DFT results

Calculations on Ti₂Po₃O₁₀ (space group P1̄) with hybrid DFT (HSE06) yield a theoretical least direct gap of 3.40 eV, a theoretical band gap with spin-orbit coupling of 2.57 eV, a density of 7.47 g/cm³ and an energy above competing phases of 12 meV/atom.

Calculations on Ni₅Al₆O₁₄ (space group C2/m) with DFT (r2SCAN) yield a density of 4.84 g/cm³, an energy above competing phases of 32 meV/atom and a cohesive energy of 5.81 eV/atom.

Calculations on KV4O8 (space group I4/m) with hybrid DFT (HSE06) yield a net moment of 0.4 μB per atom.

Calculations on LiCu₂Si (space group Fm3̄m) (wavelength: 633, thickness: 10) with PBEsol, for the best-conducting or the mean polarisation yield an energy of the lowest plasmon for the best-conducting or the mean polarisation of 1.98 eV.

Calculations on a DyGaSn(001) slab (space group Cmcm) with DFT (r2SCAN) yield a surface energy of 0.8 J/m².

With DFT (r2SCAN), we obtain for a Ba₃SbN(101̄3) slab (space group P6₃/mmc) (remark: may be polar) a surface energy of 0.6 J/m².

With DD-RSH-CAM with spin-orbit coupling, we obtain for Y₃ScO₆ (space group Ia3̄) a theoretical excess of the least direct gap over the band gap by DD-RSH-CAM of 0.00 eV.

Calculations on HP-Bi₂O₃ with a fit to the RPA's screening (on r2SCAN's bands) yield an inverse range of the screening of 1.31 Å⁻¹.

Calculations on a K₄AgAu(332) slab (space group I422) with DFT (PBEsol) yield a surface energy of 0.1 J/m².

Calculations on CuBe4O4F (space group P3m1) with r2SCAN+U yield a bulk modulus of 191 GPa.

Calculations on ScZrPd₆ (space group P6₃/mmc) with DFT (r2SCAN) yield a shear modulus of 76 GPa and a Young's modulus of 199 GPa.

With DFT (r2SCAN), we obtain for the (115) surface of Pt6Si5 (space group P21/m) a work function of 5.0 eV.